Task: estimate the PBEsol result for N-site P (next to 3 Ti and 3 V) in N3TiVZr (P3m1) (substitution level 1/12).
Answer: lattice constant a 3.094 Å, lattice constant c 7.479 Å, mean distance from the doped site to its 6 nearest neighbours 2.341 Å and change in volume per atom 5.033 %